CoPdTe4 (space group C2/m) / r2SCAN+rVV10 / reflectance at 450 nm 58 % / reflectance at 550 nm 61 % / reflectance at 633 nm 62 % / reflectance at 650 nm 61 %
hafnium selenide HfSe5 (space group Cmcm) / r2SCAN+rVV10 / absorptive part of the interband relative permittivity at 3 eV 5.0 / absorptive part of the interband relative permittivity at 5 eV 8.4
hafnium manganese boride HfMnB4 (space group Pbam) / r2SCAN / orbital-resolved DOS at EF for Hf 5d (eV⁻¹ per Hf atom) 0.25 / orbital-resolved DOS at EF for Mn 3d (eV⁻¹ per Mn atom) 0.78 / orbital-resolved DOS at EF for B 2p (eV⁻¹ per B atom) 0.072
Tl2CeCl6 (space group P21/c) / r2SCAN+rVV10 / average Bader volume of Tl 31.2 Å³ / average Bader volume of Ce 17.2 Å³ / average Bader volume of Cl 31.3 Å³